DFT results

Ge₄S₂SeTe (Cm) | PET-OMat-S (machine-learned potential) (remark: doubtful: it relaxed to a cell whose proportions differ from the given one's by over 8%; without LO-TO splitting) | highest-frequency Γ mode without LO–TO splitting: 248 cm^-1
PtPd₅Si₃ (Cm), neutral Si_Pd defect (site 2 of 3), periodic cell with 27 atoms | DFT (PBEsol) | average nearest-neighbor outward relaxation at the defect site: 0.132 Å | largest host-atom relaxation distance: 0.238 Å
NbRuAl2 (I-4m2), Pt substituting for Ru, 1 in 8 | DFT (PBE) | density of electronic states g(E) within roughly 0.4 eV on either side of the Fermi level: 0.539 states/eV per atom
Al5NP4 (Imm2), (100) surface, 7.5 Å film | DFT (PBE) | calculated minimum vertical band gap: 1.598 eV
AlGaP₂ (P4̄m2), neutral P_Al defect (site 1 of 2), 24-atom cell, chemical potentials of the pure elements | revPBE+D3 (remark: doubtful: it includes the strain energy of another functional's geometry) | ΔE_f: 2.74 eV
Ge₇Sn₂Si (Imm2) | DFT (PBE) | density of electronic states g(E) within roughly 0.4 eV on either side of the Fermi level: 0.064 states/eV per atom | alloy formation enthalpy from the Cm parent compounds Ge₇Si₃ and Ge₇Sn₃: 20.21 meV per atom
RuPt(112̄0) slab (P6̄m2), 9.6 Å thick | DFT (PBEsol) | surface formation energy: 2.78 J m-2
CoNi₃O₄ (Cmmm), Ga_Co defect, 1 out of 4 | DFT (PBE) (remark: doubtful) | substitution energy: -2.40 eV
rhenium nitride tetrachloride (I4), O_N defect, 1 out of 4 | r2SCAN+rVV10 | lattice constant a: 8.235 Å | c: 3.987 Å | mean nearest-neighbor distance d_NN of the dopant site: 1.707 Å | ΔV_atom/V_atom: 0.499 %
zinc-blende gallium mononitride(110) slab (F4̄3m), 6.4 Å thick | r2SCAN meta-GGA | ionisation energy: 5.99 eV [lab value: GaN (P63mc): ionisation energy = 7.5 eV (p-type; sum of electron affinity and band gap)]
zinc germanium dinitride(112̄0) slab (R3m), 4.8 Å thick | DFT (PBE) | surface formation energy: 1.22 J m-2
In₂PSb (R3m), Pb_In defect (next to 1 P and 3 Sb), 1 out of 14 | DFT (PBEsol) | lattice constant a: 4.395 Å | c: 21.73 Å | ⟨d⟩ from the doped site to its 4 NNs: 2.817 Å | ΔV_atom/V_atom: 1.434 %
LuAlO3 (R32) | mBJ (remark: doubtful) | hole effective mass (harmonic mean over directions): 2.442 m₀
BaNi₂As₂(010) slab (C2/m), 8.4 Å thick | DFT (PBE) | nearest-neighbor distance averaged over all atoms: 2.514 Å | film thickness t from the outermost nuclear positions: 6.778 Å | minimum nearest-neighbour distance: 2.303 Å
LaRu₂Al₂B (P4/mmm), Mn_Ru defect, 1 out of 8 | DFT (PBE) | density of electronic states g(E) within roughly 0.4 eV on either side of the Fermi level: 0.474 states/eV per atom | spin polarization ratio near the Fermi energy: -9.89 % | net spin magnetization integrated over the cell: 0.647 μ_B | maximum site-projected spin moment: 0.841 μ_B
PbMgSeTe (R3m), neutral Te vacancy, 28-atom cell | HSE06@PBE (remark: doubtful) | calculated max. energy gap near E_F: 0.776 eV